Computed values

Formula  Space group  Case  Theory  Remark  Energy relative to the Fm-3m order [meV/atom]
tetragonal Ba2MgMoO6  P4/mmm  P4/mmm order with 33% unlike pairs  GGA-PBEsol  -  169.1
tetragonal HfScIr2  P4_2/mmc  -  HSE  doubtful: it includes the strain energy of another functional's geometry  5.923
tetragonal Ba2GdSbO6  P4/mmm  P4/mmm order with 67% unlike pairs  HSE  doubtful: it includes the strain energy of another functional's geometry  76.69
tetragonal TiMoCo6  P4/mmm  P4/mmm order with 33% unlike pairs  GAM  doubtful: it includes the strain energy of another functional's geometry  -1.627
tetragonal Ba2CoOsO6  P4/mmm  P4/mmm order with 67% unlike pairs  DFT-LDA  doubtful: it includes the strain energy of another functional's geometry  23.82
tetragonal Cs2KYBr6  P4/mmm  P4/mmm order with 33% unlike pairs  SevenNet-0+D3(BJ) (machine-learned potential)  -  103.9
Ba2ScBiO6  P4/mmm  P4/mmm order with 67% unlike pairs  GGA-PBEsol  -  36.62
CrPt6Cu  P4/mmm  P4/mmm order with 33% unlike pairs  GGA-PBEsol  -  -16.67
tetragonal Hf2Zr6ON  P4/mmm  P4/mmm order with 33% unlike pairs  rMS-RPBEl  doubtful: it includes the strain energy of another functional's geometry  4.244
TiCu2Al  P4/mmm  P4/mmm order with 67% unlike pairs  BEEF-vdW  doubtful: it includes the strain energy of another functional's geometry  126.4
tetragonal HgSnBi2  P4/mmm  -  r²SCAN  doubtful  -31.19